Calculated properties

a bilayer of α-In2Se3-type Ga2S3 (fourfold side down) on α-In2Se3-type Ga2S3 (fourfold side up) sliding from AcBbA BcCaB to AcBbA CaAbC stacking (stacking sequence read from the bottom up, capital letters denote anions) was studied in DFT (LDA) (remark: not checked against measurements), where its Frenkel-Kontorova shear soliton energy equals 0.718 eV/nm, its γ_DW (tensile, Frenkel-Kontorova) equals 1.285 eV/nm and its domain wall width w_tensile (FK model) equals 7.66 nm.
Within r2SCAN ΔSCF on r2SCAN+rVV10 geometries, an N atom (in C12H31N4W; bonded to C and W; N-C 1.45 Å, N-W 1.76 Å) of reacted W(NtBu)2(NMe2)2 (turned into C12H31N4W (with H from the slab, on O)) on (0001)-oriented crystalline SiO₂ (α-quartz) with 9.7 geminal surface hydroxyls per nm² (adsorbed at an areal density of 0.70/nm²) (remark: its lab check passed, but had no case like this; other products may be lower) is found to have a N 1s BE (vs. E_vac of the adsorbate-free surface, one-point calibration to experiment) of 402.64 eV.
An interstitial fluorine atom (Fᵢ) in disilicon dinitride oxide (Cmc2₁, no. 36) was studied in DD-RSH-CAM, where its F–N nearest-neighbour bond length for charge +1 equals 1.41 Å and its F–Si nearest-neighbour bond length for charge -1 equals 1.69 Å.
Within transition-state theory on rev-vdW-DF2//r2SCAN+rVV10, tetrakis(dimethylamido)hafnium adsorbed on a full inhibitor layer of methanesulfonic acid (bound by MeSO3H + OH* → CH3SO3* + H2O; 4.2 per nm²), less one molecule per cell, on amorphous HfO₂ with 6.7 OH/nm² (cell footprint 1.19 nm², gas pressure set to 10 Pa) (remark: not checked against measurements; one patch of a glass that a learned potential made; the reference layer relaxed to a lower form; with estimated vibrations) is found to have a lg θ_eq for molecular adsorption at 250 °C, with no reactions considered of -9.0.
the gas-phase dissociative ionization e⁻ + RuMeCl3 → RuMeCl2 + Cl⁺ + 2 e⁻ was studied in ωB97M-V//ωB97X-D3(BJ) (remark: not checked against measurements; a ground state's spin is unsure), where its thermochemical onset at 0 K equals 15.48 eV.
The initial uptake of bis(cyclopentadienyl)dimethylhafnium with no inhibitor on bare W(110) versus amorphous SiO2 with 4.1 OH per nm² (precursor at 10 Pa) was studied in transition-state theory on rev-vdW-DF2//r2SCAN+rVV10 (no better than guessing on published processes) (remark: this method missed its lab check on sticking probabilities; first steps on ideal surfaces, not a film's selectivity; one patch of a glass that a learned potential made; the slab has a lower form; this approach missed its lab check on selectivity; uptake on W(110) may be too high), where its base-10 logarithm of the uptake rate on W(110) relative to SiO₂ at 150 °C equals 0.0, its base-10 logarithm of the uptake rate on W(110) relative to SiO₂ at 250 °C equals 0.1 and its base-10 logarithm of the uptake rate on W(110) relative to SiO₂ at 350 °C equals 0.4.
LiRuIn2 (Fm-3m) (averaged over orientations, single crystal with fully diffuse surfaces) was studied in r2SCAN + a Boltzmann size-effect model (remark: not checked against measurements; its bulk resistivity comes from a calculation that missed its lab check), where its 295 K resistivity of a square nanowire, 5 nm × 5 nm cross-section equals 30.5 μΩ·cm, its 295 K resistivity of a square nanowire, 10 nm × 10 nm cross-section equals 20.7 μΩ·cm, its 295 K resistivity of a square nanowire, 20 nm × 20 nm cross-section equals 15.8 μΩ·cm and its 295 K resistivity of a square nanowire, 50 nm × 50 nm cross-section equals 12.9 μΩ·cm.
Within harmonic transition-state theory on r2SCAN+rVV10//rev-vdW-DF2, CHCHCHC* + O* -> CCHCHC* + OH* on Rh (111) (remark: the same calculation in rev-vdW-DF2 missed its lab check on barriers; the slab's lower magnetic state isn't used) is found to have a log10 k_fwd (s⁻¹ per site, unit coverages) at 200 °C of -0.7, a log10 k_fwd (s⁻¹ per site, unit coverages) at 300 °C of 1.8, a log10 k_fwd (s⁻¹ per site, unit coverages) at 400 °C of 3.5 and a log10(k_rev/s⁻¹) at 300 °C, per site at unit coverages of 1.2.
Within DFT-PBEsol, an adsorbed Cu5 cluster on the basal plane of monolayer 1T-SnS₂ (most stable configuration found, no reaction with the surface) (remark: the same calculation in r2SCAN+rVV10 missed its lab check; rests on an intact structure that is metastable against reacting with the surface) is found to have an energy gain per atom on clustering of isolated adatoms (positive if clustering is favorable) of -0.30 eV, an adatom detachment energy (one atom, final state an isolated adatom) of 0.21 eV, a formation energy per atom with respect to bulk metal of 1.02 eV and a binding energy per atom relative to free atoms (positive = bound) of 3.05 eV.
the gas-phase reaction BiH2(NEtMe) → BiH + HNEtMe was studied in r2SCAN-D4//PBE0-D3(BJ) (remark: not checked against measurements; the products need a change of spin), where its H_TS − H_reactants at 298 K, single step equals 122.0 kJ mol⁻¹.
the wet-etch step in which HF in water breaks the Ge-Si bond of the SiGe cluster model GeH₂(OH)-SiH₃ (with 3 extra explicit water molecules and 1 M etchant, via an associative route other than the lowest route identified) was studied in PBE0-D3(BJ)/SMD//B3LYP-D4 (remark: this method missed its lab check; ωB97M-V's barriers for Ge and SiGe are far above those from measured etch rates), where its ΔG‡ at 25 °C (maximum rise in G from the reactants or any prior minimum) equals 150.9 kJ mol⁻¹.
A Ga atom (bonded to 5 O; to 4 O without the defect; 2.70 Å from the defect) at interstitial H (charge +1; as a hydroxyl; nearest metals Zn at 2.2 Å, Zn at 2.4 Å, In at 2.5 Å, Ga at 2.7 Å and Ga at 2.8 Å) in am-InGaZnO₄ was studied in DFT-r2SCAN (remark: not checked against measurements; a learned potential made the glass; without the cell's charged background, about 0.2 eV higher per unit of positive charge; with the core hole its sign may differ), where its initial-state Ga 1s core-level shift (CLS) from the mean Ga binding energy in the defect-free film equals -0.08 eV and its initial-state chemical shift of the Ga 1s XPS binding energy from the same atom's defect-free value equals -0.13 eV.
Within RPBE on r2SCAN geometries, the recoil ejection of Cl from the surface of Cl-covered Si(111) with one Cl adsorbed on each first-layer Si atom (kick 25° from the outward normal at a random open azimuth to the Cl atom, which has 1 Cl-Si bond to the surface and is outermost, 1.15 nm² cell at 0 K) (remark: the same calculation in r2SCAN missed its lab check on differences between elements' cohesive energies) is found to have an unrelaxed binding energy of Cl (cost of removal as a neutral atom, all atoms fixed) of 3.68 eV.
The reaction C2H5S* → C2H4 + SH* at a full inhibitor layer of diethyl sulfide (bound by Et2S → C2H5S* + C2H5*; 2.6 per nm²) on clean Mo(110) (1.54 nm² surface unit cell) was studied in RPBE//r2SCAN+rVV10 (remark: r2SCAN+rVV10 missed its lab check on layers' densities and losses; a higher saddle may lie on the way; the reference surface relaxed to a lower form; the saddle may be that of another motion), where its activation energy equals 1.22 eV.
a Si dangling bond (backed by two Si and one O) near the interface of Al2O3 on Si(001) (0.6 Å into the Si from interface 1, the upper (001) face of Si against Al2O3, total charge 0, reaction: Si-H + H′2 → Si-H′ + HH′) was studied in HISS (remark: one path at one site in one model; the same calculation in HSE06 missed its lab check), where its energy of the initial state with respect to a lone neutral passivated site and a free H₂ molecule equals 0.16 eV, its energy of the transition state with respect to a lone neutral passivated site and a free H₂ molecule equals 2.45 eV and its final-state energy E_FS measured from the neutral passivated site and gas-phase H₂ at infinite separation equals 0.16 eV.
Within DFT-r2SCAN, a freestanding 0.61 nm thick membrane with (100) surface orientation, made of scandium trialuminide (Pm3̄m, no. 221) (3-atomic-layer slab, Al termination on both surfaces, ordered H overlayer adsorbed on the upper one at a coverage of 6 atoms/nm²) is found to have a N(E_F) per atom of the conductor of 0.472 states/(eV atom).
the gas-phase dissociative ionization e⁻ + GaMe2(nPr) → GaMe(nPr) + CH3⁺ + 2 e⁻ was studied in ωB97M-V//ωB97X-D3(BJ) (remark: not checked against measurements), where its thermochemical onset at 0 K equals 12.98 eV.
Within PBEsol on HSE06 geometries, a cobalt substitutional on silicon (Co_Si) in 4H-carborundum (P6₃mc, no. 186) (4H polytype, charge -1, spin 2, on the hexagonal site of Si, about Cs symmetry, nucleus: Co with 4 C at 1.98 to 2.00 Å, part of the defect and with the most spin) (remark: not checked against measurements; the ground state is unsure; not a gapped ground state in this method; rough, as it's sensitive to the k-mesh) is found to have an e²Qq/h (⁵⁹Co) of 45.4 MHz.
Within r2SCAN+rVV10, the reaction O-H* + MoO2Cl2 → O-MoO2Cl* + HCl at a full inhibitor layer of butanethiol (bound by BuSH + OH* → C4H9S* + H2O; 2.7 per nm²), less one molecule per cell, on amorphous TiO₂ with 4.1 OH/nm² (1.46 nm² surface unit cell) (remark: one patch of a glass that a learned potential made) is found to have a reacting H···Cl separation at the transition state of 1.42 Å, a reacting Mo···O separation at the transition state of 1.89 Å, a reacting O···H separation at the transition state of 1.41 Å and a reacting Mo···Cl separation at the transition state of 2.74 Å.
Within r2SCAN+rVV10, the band of the C-H stretch of CH3 bonded to N (the lower in wavenumber of 2 such; 2 modes per cell) at the reacting site after the step Ge-H* + SiMe3(NMe2) → Ge-NMe2* + SiHMe3 on Ge(100)-(2×1), with one H on each dimer atom (1.3 nm² cell) (remark: the product may have lower forms) is found to have a mean bond length ⟨r⟩ of the stretching bonds of 1.104 Å and a Cartesian spring constant between the bonded atoms along the internuclear axis of 26.6 eV/Å².
Within DFT-r2SCAN, an O atom (bonded to 1 In and 2 Ga; 3.91 Å from the defect) at interstitial H (charge -1; as a hydroxyl; nearest metals Ga at 2.4 Å, Zn at 2.6 Å, In at 2.8 Å, In at 2.9 Å and Ga at 3.2 Å) in amorphous In-Ga-Zn oxide (In:Ga:Zn = 1:4:1) (remark: not checked against measurements; a learned potential made the glass; metals trap two of the electrons, and in HSE06 such forms are almost never as stable as charge +1; without the cell's charged background, about 0.2 eV higher per unit of positive charge; with the core hole its sign may differ) is found to have an initial-state O 1s core-level shift (CLS) from the mean O binding energy in the defect-free film of -0.84 eV and an initial-state chemical shift of the O 1s XPS binding energy from the same atom's defect-free value of -0.61 eV.
Within transition-state theory on r2SCAN+rVV10, pentakis(dimethylamido)tantalum adsorbed on a full inhibitor layer of acetylacetone (enol) (bound by Hacac → C5H7O2* + ½ H2; 2.7 per nm²) on bare Cu(111) (1.48 nm² cell) (remark: not checked against measurements; with estimated vibrations) is found to have a lg(k_des/s⁻¹), molecular desorption, T = 150 °C of 12.8.
the aqueous conversion of [Hg(C5H7O2)(H2O)]⁺ (linear, singlet, ligand bound by 1 C) to [Hg(C5H7O2)(H2O)3]⁺ (seesaw, singlet, ligand bound by 1 C) (balanced by liquid water; ligand, in any protonation state: acetylacetonate) was studied in ωB97M-V/SMD//B3LYP-D4 with no outer waters (remark: not checked against measurements), where its ΔG°(25 °C) equals 3.6 kJ mol⁻¹.
Within r2SCAN+rVV10, N-adsorbed RuAl(110) (θ = 4.0 N/nm², initially adsorbate-free surface) (surface unit cell of 1.00 nm²) (remark: r2SCAN+rVV10's magnetism here may be an artefact) is found to have a mean Bader charge (added N bonded to 1 Al and 2 Ru) of -1.18 e, a mean N-Ru bond length (added N bonded to 1 Al and 2 Ru) of 1.860 Å and a mean N-Al bond length (added N bonded to 1 Al and 2 Ru) of 1.967 Å.